Simulation summary

According to optPBE-vdW, Cd₂Mg₂Se₃S (P1) has a formation energy referenced to the Pc phases of MgCdSe₂ and MgCdS₂ of -5.992 meV/atom.